r2SCAN+SOC run on Pd₃Au₃Cu₂ (Immm, No. 71) finished: electronic density of states near the Fermi level (within about 0.2 eV) = 0.286 states/eV per atom
DFT-HSE06 run on Ag4HgGe2S7 (Cc), Si substituting for Ge (site 1 of 2), 1 in 4 finished: substitution energy = -1.0 eV
r2SCAN+D3(BJ) run on ordered In₀.₈Al₀.₂N (Cm, No. 8) finished: volume per atom = 14 A^3/atom
DFT-PBEsol run on ZrIrP (P-62m, No. 189), (10-10) slab, slab thickness = 5.5 Å finished: electronic density of states near the Fermi level (within about 0.2 eV) = 0.789 states/eV per atom
WC run on trigonal lithium metaniobate, Li-site Pd, 1 out of 14 finished: net spin magnetisation per cell = 1 μB, maximum atom-resolved spin moment = 0.716 μB
LAK run on Pb3ZrTiSnO9 (Cm) finished: hole effective mass (harmonic mean over directions) = 0.805 m_e, mixing enthalpy with respect to Cm Pb₃Ti₂SnO₉ and Cm Pb₃Zr₂SnO₉ = 1.478 meV atom⁻¹
DFT-r2SCAN run on Ta₅Sb₄ (I4/m, No. 87) finished: calculated E_g = 0.0 eV
DFT-HSE06 run on Ti5In2Sn (I4/mmm), neutral Sn vacancy, 40-atom cell, from the pure elements (remark: doubtful: it includes the strain energy of another functional's geometry) finished: E_form = 5.1 eV
DFT-HSE06 run on Sr₂CdAs₂ (Cmc2₁, No. 36), (100) slab, slab thickness = 6.6 Å finished: CBM depth below vacuum = 3.2 eV
DFT-HSE06 run on La₂CuAl₆Si₄ (R-3m, No. 166), La-site Ca, 1 out of 8 finished: substitution energy = 0.8 eV
DFT-HSE06 run on ordered Sn₀.₅Si₃.₅Ge₃C (Imm2, No. 44), neutral Si vacancy (next to 2 C and 2 Ge), 32-atom supercell, elemental reference states (remark: doubtful: it includes the strain energy of another functional's geometry) finished: E_form = 0.5 eV
PBEsol+SOC run on Sc₂TiMnSi₂ (P-4m2, No. 115), (001) slab, slab thickness = 7.0 Å finished: electronic density of states near the Fermi level (within about 0.2 eV) = 0.822 states/eV per atom, maximum atom-resolved spin moment = 1.615 μB, maximum absolute site-resolved orbital moment m_orb = 0.021 μB
PET-OMat-S (machine-learned potential) run on ordered Ru₂PdNiSi₃.₅Ge₀.₅ (Cm, No. 8) finished: Voigt–Reuss–Hill shear modulus = 80.15 GPa, polycrystalline Young's modulus (Hill) = 207.7 GPa, highest zone-center phonon frequency of the computed cell = 419.1 cm-1, mixing enthalpy with respect to Pm Ru₂PdNiGe₄ and Pm Ru₂PdNiSi₄ = 6.418 meV atom⁻¹, polycrystalline Poisson's ratio ν (Hill average) = 0.296, polycrystalline longitudinal sound velocity = 6.052 km s⁻¹
mBEEF run on TiNb₂B₂ (P4/mbm, No. 127), (101) slab, slab thickness = 11.5 Å finished: electronic density of states near the Fermi level (within about 0.2 eV) = 0.663 states/eV per atom
DFT-r2SCAN run on Cs₂AsBr₅ (I4mm, No. 107) finished: a = 8.080 Å, unit-cell parameter c = 9.875 Å
r2SCAN+rVV10 run on PtNi₂Ag₃O₆ (C2/m, No. 12) (remark: doubtful: it includes the strain energy of another functional's geometry) finished: formation energy from the elements = -0.8 eV atom⁻¹